The recoil ejection of GaCl from the surface of OH-terminated a-InGaZnO4, reconstructed, with 5.2 Cl/nm² substituted for OH (kick along the outward normal to the group GaCl as a whole with ligands that it shared with its neighbours, which has 3 Ga-O and 1 Cl-In bonds to the surface and whose Ga lies 3.27 Å below the highest atom, 1.16 nm² cell at 0 K) was studied in r²SCAN molecular dynamics (remark: not checked against measurements; a learned potential made the glass), where its kinetic energy left in the outward centre-of-mass motion of GaCl once free of the surface, estimated for a recoil of 15.49 eV equals 1.60 eV.